First-principles data

r²SCAN+U gives MoO6Zr2 (P-1) (temperature: 600 K) a grain-interior phonon thermal conductivity parallel to a at 100 nm grain size of 8.2 W/mK, an intragrain lattice thermal conductivity along b for a grain size of 100 nm of 4.8 W/mK and a grain-interior phonon thermal conductivity parallel to c at 100 nm grain size of 6.0 W/mK.

DFT-r2SCAN predicts that rubidium uranate (Rb2UO4) (I4/mmm) (temperature: 600 K) has a grain-interior phonon thermal conductivity parallel to a at 100 nm grain size of 2.0 W/mK, an intragrain lattice thermal conductivity along b for a grain size of 100 nm of 2.0 W/mK and a grain-interior phonon thermal conductivity parallel to c at 100 nm grain size of 0.86 W/mK.

r²SCAN+U+rVV10 predicts that Cl6KMgMn (C2/c) (temperature: 300 K) has a grain-interior phonon thermal conductivity parallel to a at 100 nm grain size of 1.0 W/mK, an intragrain lattice thermal conductivity along b for a grain size of 100 nm of 0.86 W/mK and a grain-interior phonon thermal conductivity parallel to c at 100 nm grain size of 0.48 W/mK.

r²SCAN+rVV10 predicts that In4Se8Sn (R3m) (temperature: 600 K) has a grain-interior phonon thermal conductivity parallel to a at 100 nm grain size of 0.65 W/mK, an intragrain lattice thermal conductivity along b for a grain size of 100 nm of 0.65 W/mK and a grain-interior phonon thermal conductivity parallel to c at 100 nm grain size of 0.70 W/mK.